Simulation summary

Compound  Space group  Theory  Remark  Result
CdZrAg  P6$_3$/mmc  DFT-PBEsol  -  second-order elastic constant C$_{33}$ 198.6 GPa; second-order elastic constant C$_{44}$ 20.47 GPa; direction-averaged Drude plasma frequency 4.315 eV; in-plane Drude plasma frequency 2.344 eV; c-axis Drude plasma frequency 6.698 eV; orientation-averaged ρλ product 15.35 10⁻¹⁶ Ω m²
Sr$_2$Cu$_2$PAs  P-6m2  DFT-PBEsol  -  second-order elastic constant C$_{33}$ 92.79 GPa; second-order elastic constant C$_{44}$ 41.82 GPa; VRH Poisson's ratio 0.226; longitudinal wave velocity of the polycrystalline aggregate 4.927 km s⁻¹; shear sound speed (polycrystalline) 2.932 km s⁻¹; Θ$_D$ (elastic) 351.0 K
Zn$_2$GaAl$_3$O$_8$  R-3m  DFT-PBEsol  -  second-order elastic constant C$_{33}$ 386.1 GPa; second-order elastic constant C$_{44}$ 83.77 GPa; VRH Poisson's ratio 0.288; longitudinal wave velocity of the polycrystalline aggregate 8.087 km s⁻¹; shear sound speed (polycrystalline) 4.414 km s⁻¹; Θ$_D$ (elastic) 687.6 K
TlPO$_4$  I-4  SG4  -  second-order elastic constant C$_{33}$ 16.63 GPa; second-order elastic constant C$_{44}$ 9.79 GPa; VRH Poisson's ratio 0.355; longitudinal wave velocity of the polycrystalline aggregate 2.267 km s⁻¹; shear sound speed (polycrystalline) 1.074 km s⁻¹; Θ$_D$ (elastic) 137.7 K
SrScRu2Ge2  P4mm  DFT-PBEsol  -  second-order elastic constant C$_{33}$ 61.08 GPa; second-order elastic constant C$_{44}$ 22.32 GPa; direction-averaged Drude plasma frequency 2.566 eV; in-plane Drude plasma frequency 2.605 eV; c-axis Drude plasma frequency 2.486 eV; orientation-averaged ρλ product 23.19 10⁻¹⁶ Ω m²
Rb$_2$CaMgSb$_2$  P-4m2  SOGGA  -  second-order elastic constant C$_{33}$ 32.18 GPa; second-order elastic constant C$_{44}$ 8.23 GPa; VRH Poisson's ratio 0.265; longitudinal wave velocity of the polycrystalline aggregate 3.181 km s⁻¹; shear sound speed (polycrystalline) 1.800 km s⁻¹; Θ$_D$ (elastic) 180.5 K
InSnSb2  R-3m  DFT-PBEsol  -  second-order elastic constant C$_{33}$ 73.21 GPa; second-order elastic constant C$_{44}$ 37.95 GPa; VRH Poisson's ratio 0.333; longitudinal wave velocity of the polycrystalline aggregate 3.494 km s⁻¹; shear sound speed (polycrystalline) 1.749 km s⁻¹; Θ$_D$ (elastic) 192.8 K
Ir$_2$Cu$_2$Rh  C2/m  DFT-PBEsol  doubtful: it relaxed to a cell whose proportions differ from the given one's by over 8%  second-order elastic constant C$_{33}$ 434.1 GPa; second-order elastic constant C$_{44}$ 95.70 GPa; VRH Poisson's ratio 0.295; longitudinal wave velocity of the polycrystalline aggregate 5.295 km s⁻¹; shear sound speed (polycrystalline) 2.854 km s⁻¹; Θ$_D$ (elastic) 402.6 K
CrCo2  P63/mmc  SG4  -  second-order elastic constant C$_{33}$ 557.0 GPa; second-order elastic constant C$_{44}$ 118.2 GPa; VRH Poisson's ratio 0.281; longitudinal wave velocity of the polycrystalline aggregate 7.131 km s⁻¹; shear sound speed (polycrystalline) 3.933 km s⁻¹; Θ$_D$ (elastic) 599.3 K
Ge$_5$C$_3$  R3m  GFN1-xTB (tight binding)  -  second-order elastic constant C$_{33}$ 64.51 GPa; second-order elastic constant C$_{44}$ 2.64 GPa; VRH Poisson's ratio 0.350
CsNa2LaI6  R3  DFT-PBEsol  -  second-order elastic constant C$_{33}$ 15.86 GPa; second-order elastic constant C$_{44}$ 4.18 GPa; VRH Poisson's ratio 0.352; longitudinal wave velocity of the polycrystalline aggregate 1.962 km s⁻¹; shear sound speed (polycrystalline) 0.938 km s⁻¹; Θ$_D$ (elastic) 89.09 K
KPbIrH$_6$  P3m1  DFT-PBEsol  -  second-order elastic constant C$_{33}$ 18.59 GPa; second-order elastic constant C$_{44}$ 4.28 GPa; VRH Poisson's ratio 0.286; longitudinal wave velocity of the polycrystalline aggregate 2.207 km s⁻¹; shear sound speed (polycrystalline) 1.208 km s⁻¹; Θ$_D$ (elastic) 171.3 K
TaTi$_2$Mo$_5$  I4/mmm  DFT-PBEsol  -  second-order elastic constant C$_{33}$ 333.6 GPa; second-order elastic constant C$_{44}$ 53.43 GPa; VRH Poisson's ratio 0.353; longitudinal wave velocity of the polycrystalline aggregate 5.591 km s⁻¹; shear sound speed (polycrystalline) 2.662 km s⁻¹; Θ$_D$ (elastic) 357.3 K
Cs$_2$CdCl$_2$Br$_2$  I4/mmm  DFT-PBEsol  -  second-order elastic constant C$_{33}$ 31.44 GPa; second-order elastic constant C$_{44}$ 3.31 GPa; VRH Poisson's ratio 0.328; longitudinal wave velocity of the polycrystalline aggregate 2.571 km s⁻¹; shear sound speed (polycrystalline) 1.302 km s⁻¹; Θ$_D$ (elastic) 133.3 K
InGa$_2$PBi$_2$  I-4m2  DFT-PBEsol  -  second-order elastic constant C$_{33}$ 68.92 GPa; second-order elastic constant C$_{44}$ 23.66 GPa; VRH Poisson's ratio 0.323; longitudinal wave velocity of the polycrystalline aggregate 3.322 km s⁻¹; shear sound speed (polycrystalline) 1.700 km s⁻¹; Θ$_D$ (elastic) 183.9 K
Sc$_2$Cd  P6$_3$/mmc  DFT-PBEsol  -  second-order elastic constant C$_{33}$ 129.4 GPa; second-order elastic constant C$_{44}$ 41.85 GPa; VRH Poisson's ratio 0.272; longitudinal wave velocity of the polycrystalline aggregate 4.858 km s⁻¹; shear sound speed (polycrystalline) 2.720 km s⁻¹; Θ$_D$ (elastic) 321.6 K
LaCu$_2$Zn$_3$  P6/mmm  DFT-PBEsol  -  second-order elastic constant C$_{33}$ 168.9 GPa; second-order elastic constant C$_{44}$ 50.72 GPa; direction-averaged Drude plasma frequency 5.011 eV; in-plane Drude plasma frequency 4.846 eV; c-axis Drude plasma frequency 5.325 eV; orientation-averaged ρλ product 12.06 10⁻¹⁶ Ω m²
HfZrS$_2$Te$_2$  P3m1  optPBE-vdW  -  second-order elastic constant C$_{33}$ 25.26 GPa; second-order elastic constant C$_{44}$ 4.26 GPa; VRH Poisson's ratio 0.273
Hf$_2$Al  P6$_3$/mmc  DFT-PBEsol  -  second-order elastic constant C$_{33}$ 225.8 GPa; second-order elastic constant C$_{44}$ 66.48 GPa; direction-averaged Drude plasma frequency 4.006 eV; in-plane Drude plasma frequency 3.805 eV; c-axis Drude plasma frequency 4.379 eV; orientation-averaged ρλ product 11.99 10⁻¹⁶ Ω m²
Pt$_2$AuAl  P4/mmm  optB88-vdW  -  second-order elastic constant C$_{33}$ 267.2 GPa; second-order elastic constant C$_{44}$ 93.08 GPa; VRH Poisson's ratio 0.333; longitudinal wave velocity of the polycrystalline aggregate 4.260 km s⁻¹; shear sound speed (polycrystalline) 2.130 km s⁻¹; Θ$_D$ (elastic) 283.3 K
SrZn2Al2  P4/mmm  DFT-HSE06  -  second-order elastic constant C$_{33}$ 98.62 GPa; second-order elastic constant C$_{44}$ 58.40 GPa; VRH Poisson's ratio 0.179; longitudinal wave velocity of the polycrystalline aggregate 5.236 km s⁻¹; shear sound speed (polycrystalline) 3.273 km s⁻¹; Θ$_D$ (elastic) 390.0 K
Ga$_2$AlP$_2$As  P-3m1  DFT-PBEsol  -  second-order elastic constant C$_{33}$ 138.1 GPa; second-order elastic constant C$_{44}$ 43.76 GPa; VRH Poisson's ratio 0.324; longitudinal wave velocity of the polycrystalline aggregate 5.429 km s⁻¹; shear sound speed (polycrystalline) 2.770 km s⁻¹; Θ$_D$ (elastic) 359.0 K
RbIrS$_2$  P-3m1  DFT (LDA)  -  second-order elastic constant C$_{33}$ 135.1 GPa; second-order elastic constant C$_{44}$ 37.43 GPa; VRH Poisson's ratio 0.284; longitudinal wave velocity of the polycrystalline aggregate 4.609 km s⁻¹; shear sound speed (polycrystalline) 2.530 km s⁻¹; Θ$_D$ (elastic) 307.5 K
Cs$_5$AgO$_2$Te  P4/mmm  GAM  -  second-order elastic constant C$_{33}$ 23.47 GPa; second-order elastic constant C$_{44}$ 4.83 GPa; VRH Poisson's ratio 0.328; longitudinal wave velocity of the polycrystalline aggregate 2.410 km s⁻¹; shear sound speed (polycrystalline) 1.219 km s⁻¹; Θ$_D$ (elastic) 116.2 K